First-principles data

(11-20) ordered Cd0.5Zn0.5Te surface in R3m, #160, film thickness 6.8 Å
functional: DFT (PBE)
calculated E_g^dir: 1.557 eV